Calculations on trigonal ordered Ga$_{0.75}$Al$_{0.25}$N (P3m1) with DFT-PBE yield a m$_e$* of 0.18 m₀.
Calculations on rhombohedral Hf$_5$N$_8$Si (R$\bar{3}$m) (external pressure of 10 GPa) with DFT-PBEsol yield a m$_e$* of 0.32 m₀.
Calculations on tetragonal MgY$_2$O$_4$ (magnesium yttrium oxide) (I4/mmm) with DFT-PBEsol yield a m$_e$* of 0.51 m₀.
With DFT-PBEsol, we obtain for rock-salt SrTe (biaxially strained by +3% in the (001) plane) (remark: doubtful) a m$_e$* of 0.36 m₀.
With DFT-PBE, we obtain for rhombohedral ordered Mg$_{0.5}$Zn$_{0.5}$Se (R$\bar{3}$m) a m$_e$* of 0.21 m₀.
With WC, we obtain for monoclinic B$_2$MgO$_6$Sr$_2$ (C2/m) (biaxially strained by +1.5% in the (010) plane) a m$_e$* of 0.45 m₀.
With DFT-r2SCAN, we obtain for tetragonal ordered MgHf$_{0.5}$Zr$_{0.5}$O$_3$ (P4/mmm) a m$_e$* of 0.30 m₀.
Calculations on a nanosheet of ordered W$_{0.5}$Mo$_{0.5}$Se$_2$ (in-plane ε$_{xx}$ = ε$_{yy}$ = -0.8%) with DFT-PBE (remark: doubtful) yield a m$_e$* of 0.68 m₀.
Calculations on monoclinic C$_2$N$_4$Si (Cc) ([010]–[001] shear strain: +0.75%) with DFT-PBE (remark: doubtful: the k-points may have missed a band edge, or a crossing of bands) yield a m$_e$* of 1.35 m₀.
Calculations on monoclinic ordered Ga$_{0.5}$Al$_{0.5}$N (Cm) with PW91 yield a m$_e$* of 0.24 m₀.
With DFT-r2SCAN, we obtain for rhombohedral ordered Ga$_{0.6}$Al$_{0.4}$N (R3m) (+1.5% (0001) biaxial strain, out-of-plane dimension fixed) a m$_e$* of 0.22 m₀.
Calculations on Cs3ZnBr5 (I4/mcm) (-1.5% biaxial strain in the (001) plane) with DFT (LDA) yield a m$_e$* of 0.35 m₀.
Calculations on a nanosheet of Bi$_2$SeTe$_2$ (in-plane ε$_{xx}$ = ε$_{yy}$ = +1%) with DFT (LDA) yield a m$_e$* of 0.09 m₀.
Calculations on rhombohedral ordered In$_{0.5}$Ga$_{0.5}$AlO$_3$ (R3) with SCAN yield a m$_e$* of 0.30 m₀.
Calculations on orthorhombic ordered SnHf$_{0.5}$Ti$_{0.5}$O$_3$ (Amm2) with revPBE yield a m$_e$* of 1.00 m₀.
With GLLB-SC, we obtain for ZrTi3O8 (P-4m2) (-3.6% biaxial strain in the (110) plane) a m$_e$* of 0.89 m₀.
Calculations on rhombohedral GeMg$_2$O$_6$Ti (R3) (biaxially strained by +1% in the (0001) plane) with BLYP yield a m$_e$* of 1.26 m₀.
When unstrained B (β-rhombohedral, R-3m) is measured, the electron mass is 4.5 m_e. Calculations on α-rhombohedral B ([1$\bar{1}$00]–[0001] shear strain: +2.4%) with DFT-PBE (remark: doubtful) yield a m$_e$* of 0.71 m₀.
With DFT-r2SCAN, we obtain for rhombohedral ordered NaLiS$_{0.5}$Se$_{0.5}$ (R3m) a m$_e$* of 0.32 m₀.
With DFT-r2SCAN, we obtain for B3N2P (Imm2) a m$_e$* of 0.33 m₀.
With DFT-PBE, we obtain for orthorhombic ordered Ga$_{0.5}$Al$_{0.5}$P$_{0.5}$Sb$_{0.5}$ (I2$_1$2$_1$2$_1$) a m$_e$* of 0.09 m₀.
With DFT (LDA), we obtain for monoclinic ordered GeS$_{0.5}$Se$_{0.25}$Te$_{0.25}$ (Pm) (biaxially strained by +2% in the (001) plane) a m$_e$* of 0.24 m₀.
With DFT-PBE, we obtain for tetragonal RbKMnF$_4$ (rubidium potassium manganese fluoride) (I4mm) (biaxially strained by +1.5% in the (100) plane) a m$_e$* of 0.52 m₀.
Calculations on trigonal Ge$_2$SbScSe$_5$ (P3m1) with DFT (LDA) yield a m$_e$* of 0.59 m₀.
Calculations on monoclinic GeLa$_2$O$_7$Si (Cm) (in the In$_2$GeSiO$_7$ lattice) with r2SCAN+D3(BJ)-ATM (remark: doubtful) yield a m$_e$* of 2.24 m₀.
Calculations on H2TeO4 (P212121) with rev-vdW-DF2 yield a m$_e$* of 0.58 m₀.
With DFT-r2SCAN, we obtain for rhombohedral Sc$_4$Al$_3$N$_7$ (scandium aluminum nitride) (R$\bar{3}$m) (biaxially strained by -1% in the (0001) plane) a m$_e$* of 0.37 m₀.
Calculations on rhombohedral ordered MgGe$_{0.5}$Si$_{0.5}$O$_3$ (R3) (biaxially strained by -2.4% in the (0001) plane) with DFT-PBEsol yield a m$_e$* of 0.42 m₀.
With DFT-PBEsol, we obtain for trigonal ordered Sc$_{0.5}$In$_{0.5}$N (P3m1) a m$_e$* of 0.20 m₀.
Calculations on rhombohedral Cl$_3$Cs$_2$HfI$_3$ (R3m) with DFT-PBEsol (remark: doubtful) yield a m$_e$* of 1.43 m₀.
Calculations on rhombohedral Sc$_3$GaO$_6$ (scandium gallium oxide) (R3) with DFT (LDA) yield a m$_e$* of 0.78 m₀.
With DFT-PBEsol, we obtain for orthorhombic As$_4$B$_2$Ba$_3$ (P2$_1$2$_1$2$_1$) (external pressure of 4 GPa) a m$_e$* of 0.44 m₀.